{"compound": "c-Si", "system": "scandium interstitial (Sc_i), charge +1, spin 1, about C3v symmetry, nucleus: Sc with 10 Si at 2.50 to 2.82 Å, part of the defect and with the most spin", "method": "r²SCAN on HSE06 geometries", "remark": "not checked against measurements; the ground state is unsure", "⁴⁵Sc quadrupolar coupling constant CQ [MHz]": -4.38}
{"compound": "monoclinic HfO2", "system": "scandium at the hafnium position (Sc_Hf), charge 0, spin 1/2, about C1 symmetry, nucleus: Sc with 7 O at 2.05 to 2.33 Å, part of the defect, 2.19 Å from the atom with the most spin", "method": "DD-PBE0 on HSE06 geometries", "remark": "not checked against measurements; a lower, rearranged state exists", "⁴⁵Sc quadrupolar coupling constant CQ [MHz]": -12.3}